Computed values

When Ag_Al in luzonite Ga3AlAs4 (atomically ordered alloy) is calculated with DFT-HSE06, the zero-phonon line energy E_ZPL for capture of an electron by the defect with charge -1 is 0.90 eV.
When W_In in cubic InAl3P4 (space group P-43m) (atomically ordered alloy) is calculated with DD-RSH-CAM, the E_ZPL (hole capture, initial charge 0) is 1.60 eV, the relaxation energy for hole capture in charge state 0 is 0.20 eV, the average phonon energy ⟨ħω⟩ for hole trapping at a defect of charge 0 is 41 meV, the lower bound on the HR factor for hole capture at charge 0 is 4.8, the classical nonradiative hole-trapping barrier (defect charge 0 before capture) is 2.47 eV and the photoluminescence peak energy for radiative recombination of a valence-band hole with the defect in charge state 0 is 1.40 eV.
We ran DFT-HSE06 on F_O in monoclinic zirconium oxide (4e site, 3 Zr + 1 O neighbors, mean distance 2.21 Å) (remark: this method missed its lab check on levels) and found that its E_ZPL (hole capture, initial charge 0) is 5.13 eV, its relaxation energy for hole capture in charge state 0 is 0.84 eV, its average phonon energy ⟨ħω⟩ for hole trapping at a defect of charge 0 is 69 meV, its lower bound on the HR factor for hole capture at charge 0 is 12.2, its classical nonradiative hole-trapping barrier (defect charge 0 before capture) is 5.49 eV and its photoluminescence peak energy for radiative recombination of a valence-band hole with the defect in charge state 0 is 4.29 eV.
When Ir_Y in rhombohedral yttrium oxyfluoride (space group R-3m) is calculated with DD-RSH-CAM, the zero-phonon line energy E_ZPL for capture of an electron by the defect with charge 0 is 4.27 eV, the lattice relaxation energy for electron capture by the 0 charge state is 1.31 eV, the mean phonon energy ħω for electron capture at q = 0 is 79 meV, the lower-bound Huang-Rhys factor for capture of an electron by the defect with charge 0 is 16.6, the configuration-coordinate crossing-point barrier for electron capture by the 0 charge state is 1.68 eV and the vertical emission energy for radiative electron capture by the 0 state is 2.96 eV.
When B_Sb in cubic Al8SbAs7 (space group F-43m) (atomically ordered alloy) is calculated with DD-RSH-CAM (remark: may be too deep), the zero-phonon line energy E_ZPL for capture of an electron by the defect with charge -1 is 1.09 eV.
When Pd_Zn in cubic MgZn3Se4 (space group P-43m) (atomically ordered alloy) is calculated with DD-RSH-CAM, the E_ZPL (hole capture, initial charge -1) is 1.71 eV, the relaxation energy for hole capture in charge state -1 is 0.28 eV, the average phonon energy ⟨ħω⟩ for hole trapping at a defect of charge -1 is 27 meV, the lower bound on the HR factor for hole capture at charge -1 is 10.5, the classical nonradiative hole-trapping barrier (defect charge -1 before capture) is 1.83 eV and the photoluminescence peak energy for radiative recombination of a valence-band hole with the defect in charge state -1 is 1.43 eV.
We ran r2SCAN+rVV10 with HSE06 band edges + a polaron self-interaction correction on cerium at the bismuth position in rhombohedral bismuth selenide (remark: this method missed its lab check on levels) and found that its E_ZPL (hole capture, initial charge 0) is 0.15 eV, its relaxation energy for hole capture in charge state 0 is 0.18 eV, its average phonon energy ⟨ħω⟩ for hole trapping at a defect of charge 0 is 19 meV, its lower bound on the HR factor for hole capture at charge 0 is 9.7 and its classical nonradiative hole-trapping barrier (defect charge 0 before capture) is 0.00 eV.
When a substitutional vanadium impurity at the Si site in tetragonal zirconium orthosilicate (space group I4_1/amd) is calculated with DD-RSH-CAM (remark: this method missed its lab check on levels), the zero-phonon line energy E_ZPL for capture of an electron by the defect with charge +1 is 4.48 eV, the lattice relaxation energy for electron capture by the +1 charge state is 1.37 eV, the mean phonon energy ħω for electron capture at q = +1 is 107 meV, the lower-bound Huang-Rhys factor for capture of an electron by the defect with charge +1 is 12.8, the configuration-coordinate crossing-point barrier for electron capture by the +1 charge state is 1.77 eV and the vertical emission energy for radiative electron capture by the +1 state is 3.11 eV.
We ran r2SCAN+rVV10 with HSE06 band edges on Ge_Cd in cubic Mg3CdTe4 (space group P-43m) (atomically ordered alloy) and found that its zero-phonon line energy E_ZPL for capture of an electron by the defect with charge +1 is 1.68 eV, its lattice relaxation energy for electron capture by the +1 charge state is 0.30 eV, its mean phonon energy ħω for electron capture at q = +1 is 23 meV, its lower-bound Huang-Rhys factor for capture of an electron by the defect with charge +1 is 12.8, its configuration-coordinate crossing-point barrier for electron capture by the +1 charge state is 1.59 eV and its PL FWHM (300 K, electron capture, initial charge +1) is 0.30 eV.
We ran r2SCAN+rVV10 with HSE06 band edges on Ru_i in orthorhombic antimony(III) sulfide (remark: a lower state may be missing) and found that its E_ZPL (hole capture, initial charge -2) is 0.97 eV, its relaxation energy for hole capture in charge state -2 is 0.29 eV, its average phonon energy ⟨ħω⟩ for hole trapping at a defect of charge -2 is 23 meV, its lower bound on the HR factor for hole capture at charge -2 is 12.8, its classical nonradiative hole-trapping barrier (defect charge -2 before capture) is 0.39 eV and its emission linewidth at 300 K for hole capture by the -2 charge state is 0.30 eV.
When Rh_Ga in gallium(III) phosphide is calculated with DD-RSH-CAM, the E_ZPL (hole capture, initial charge -1) is 1.29 eV, the relaxation energy for hole capture in charge state -1 is 0.25 eV, the average phonon energy ⟨ħω⟩ for hole trapping at a defect of charge -1 is 30 meV, the lower bound on the HR factor for hole capture at charge -1 is 8.4, the classical nonradiative hole-trapping barrier (defect charge -1 before capture) is 1.09 eV and the photoluminescence peak energy for radiative recombination of a valence-band hole with the defect in charge state -1 is 1.04 eV.
When K_Ge in zincblende GeSi is calculated with DD-RSH-CAM (remark: not converged with the cell's size), the E_ZPL (hole capture, initial charge -1) is 0.65 eV, the relaxation energy for hole capture in charge state -1 is 0.12 eV, the average phonon energy ⟨ħω⟩ for hole trapping at a defect of charge -1 is 32 meV, the lower bound on the HR factor for hole capture at charge -1 is 3.8, the classical nonradiative hole-trapping barrier (defect charge -1 before capture) is 0.56 eV and the photoluminescence peak energy for radiative recombination of a valence-band hole with the defect in charge state -1 is 0.52 eV.